First-principles data

Q: What does r²SCAN give for an O atom (bonded to 1 In, 1 Ga and 2 Zn; 2.97 Å from the defect) at an O vacancy holding one H (charge -1; as H on metal; the missing O was bonded to 3 In and 1 Ga; nearest metals Ga at 1.5 Å, Zn at 1.9 Å, Ga at 2.2 Å, Zn at 3.2 Å and Ga at 3.3 Å) in InGaZnO4 in the amorphous phase (remark: not checked against measurements; a learned potential made the glass; metals trap two of the electrons, and in HSE06 such forms are almost never as stable as charge +1; without the cell's charged background, about 0.2 eV higher per unit of positive charge; with the core hole its sign may differ)?
A: The O 1s binding energy shift in the initial-state approximation, relative to the O mean in the pristine film is 0.11 eV and the initial-state ΔBE(O 1s) vs. the same atom without the defect is 0.08 eV.